Calculated properties

formula  system  theory  remark  ZPE(pre-reaction complex) − ZPE(free molecule) − ZPE(empty glass) [eV]  ΔZPE‡ relative to the separated gas molecule and glass host [eV]  ZPE correction to the reaction energy (relative to the free gas and the empty glass, by-product removed to the gas phase) [eV]
methyl-terminated OSG (SiCOH) with Me/Si ≈ 0.67 (Si27C18O45H54 cell)  reaction Si-CH3 + NH3 → Si-NH2 + CH4 of one molecule with one Si-CH3 bond, at one 1.83 Å bond picked as typical, with the attacked Si bonded to 3 O and 1 C, and the leaving C to 3 H and 1 Si at angles of 108°, 111° and 113° to the bond  r2SCAN+rVV10  the glass is a bond-switching model  0.08  -0.05  0.00